DFT results

PBE0-D3(BJ)//ωB97X-D3(BJ) gives the gas-phase reaction e + SnClI3 → SnI3 + Cl⁺ + 2e (remark: not checked against measurements) a thermodynamic energy threshold E_thr at 0 K of 16.29 eV.
PBE0-D3(BJ)//ωB97X-D3(BJ) predicts that the gas-phase dissociative ionization e⁻ + GeMe3(OH) → GeMe3⁺ + OH + 2 e⁻ (remark: not checked against measurements) has a thermodynamic energy threshold E_thr at 0 K of 10.67 eV.
r2SCAN-D4//ωB97X-D3(BJ) gives the gas-phase reaction e + Al(SiH3)Cl2 → Al(SiH3)Cl + Cl⁺ + 2e (remark: not checked against measurements) a thermodynamic energy threshold E_thr at 0 K of 17.94 eV.
ωB97M-V//ωB97X-D3(BJ) predicts that e + AgS → Ag+ + S- + e (ion-pair production, gas phase) (remark: not checked against measurements) has a thermodynamic energy threshold E_thr at 0 K of 7.55 eV.
PBE0-D3(BJ)//ωB97X-D3(BJ) predicts that the gas-phase ion-pair formation e⁻ + ZrCp(NMe2) → Zr(NMe2)⁺ (rearranged) + Cp⁻ + e⁻ (remark: not checked against measurements) has a thermodynamic energy threshold E_thr at 0 K of 8.34 eV.
B2GP-PLYP-D3(BJ)//ωB97X-D3(BJ) gives the gas-phase dissociative electron attachment e⁻ + CF3OO → CF3⁻ + O2 (parent molecule: trifluoromethylperoxyl radical) (remark: not checked against measurements) a thermodynamic energy threshold E_thr at 0 K of -0.22 eV.
CCSD(T)//ωB97X-D3(BJ) gives the gas-phase reaction e + CH3CHF2 → CHF2CH2 + H⁺ + 2e (parent molecule: 1,1-difluoroethane) a thermodynamic energy threshold E_thr at 0 K of 18.05 eV.
ωB97M-V//ωB97X-D3(BJ) predicts that the gas-phase dissociative electron attachment e⁻ + SnF4(thf) → SnF4⁻ + THF (thf: tetrahydrofuran) (remark: not checked against measurements) has a thermodynamic energy threshold E_thr at 0 K of -1.40 eV.